1. MgO in Fm-3m, #225, (Na_Mg–Na_Mg) defect complex, charge 0, spin 1, about D2h symmetry, nucleus: O with 5 Mg at 2.04 to 2.12 Å and 1 Na at 2.19 Å, 3.15 Å from the atom with the most spin, mean of 4 alike: hybrid DFT (HSE06) (remark: HSE06, which gave the structure, may spread the hole too far) ¹⁷O HFC principal value A_ii (lowest in magnitude) -0.26 MHz, ¹⁷O principal hyperfine coupling constant (middle by magnitude) 1.69 MHz, ¹⁷O HFC principal value A_ii (greatest in magnitude) -5.47 MHz, core correction A_1c to the ¹⁷O Fermi-contact hyperfine coupling 2.39 MHz
2. alpha-Al₂O₃, (Si_Al–Zr_Al) defect complex, charge +1, spin 1/2, about C1 symmetry, nucleus: O with 1 Si at 1.69 Å, 2 Al at 1.90 to 2.17 Å and 1 Zr at 2.09 Å, 2.09 Å from the atom with the most spin: hybrid DFT (HSE06) (remark: this charge is never the stable one) ¹⁷O HFC principal value A_ii (lowest in magnitude) -10.8 MHz, ¹⁷O principal hyperfine coupling constant (middle by magnitude) -11.0 MHz, ¹⁷O HFC principal value A_ii (greatest in magnitude) -28.3 MHz, core correction A_1c to the ¹⁷O Fermi-contact hyperfine coupling 2.77 MHz
3. monoclinic HfO₂, Ir_Hf defect, charge 0, spin 1/2, about C1 symmetry, nucleus: O with 1 Ir at 2.13 Å and 3 Hf at 2.17 to 2.32 Å, 2.13 Å from the atom with the most spin: hybrid DFT (HSE06) ¹⁷O HFC principal value A_ii (lowest in magnitude) -2.09 MHz, ¹⁷O principal hyperfine coupling constant (middle by magnitude) -3.23 MHz, ¹⁷O HFC principal value A_ii (greatest in magnitude) -12.9 MHz, core correction A_1c to the ¹⁷O Fermi-contact hyperfine coupling 1.54 MHz
4. HfZrO4 in Pc, Sr on Hf's site next to W on Hf's site, polar orthorhombic phase, Hf and Zr in alternate (001) planes, charge +1, spin 1/2, about C1 symmetry, nucleus: O with 1 O at 2.08 Å, 2 Zr at 2.20 to 2.33 Å and 2 Hf at 2.21 to 2.24 Å, 2.08 Å from the atom with the most spin: hybrid DFT (HSE06) (remark: this charge is never the stable one) ¹⁷O HFC principal value A_ii (lowest in magnitude) -15.2 MHz, ¹⁷O principal hyperfine coupling constant (middle by magnitude) -15.7 MHz, ¹⁷O HFC principal value A_ii (greatest in magnitude) -191 MHz, core correction A_1c to the ¹⁷O Fermi-contact hyperfine coupling 50.1 MHz
5. monoclinic ZrO2 in P21/c, Fe on Zr's site, charge -2, spin 2, about C1 symmetry, nucleus: O with 2 Zr at 1.96 to 2.07 Å and 1 Fe at 2.09 Å, 2.09 Å from the atom with the most spin: hybrid DFT (HSE06) ¹⁷O HFC principal value A_ii (lowest in magnitude) -8.41 MHz, ¹⁷O principal hyperfine coupling constant (middle by magnitude) -9.24 MHz, ¹⁷O HFC principal value A_ii (greatest in magnitude) -14.0 MHz, core correction A_1c to the ¹⁷O Fermi-contact hyperfine coupling 0.95 MHz
6. beta-Ga₂O₃, Au_Ga defect, charge -1, spin 1/2, on the Ga site with 6 O at a mean 2.00 Å, about C1 symmetry, nucleus: O with 3 Ga at 1.85 to 2.05 Å and 1 Au at 2.25 Å, 2.25 Å from the atom with the most spin: hybrid DFT (HSE06) ¹⁷O HFC principal value A_ii (lowest in magnitude) -46.9 MHz, ¹⁷O principal hyperfine coupling constant (middle by magnitude) -46.9 MHz, ¹⁷O HFC principal value A_ii (greatest in magnitude) -93.1 MHz, core correction A_1c to the ¹⁷O Fermi-contact hyperfine coupling 12.3 MHz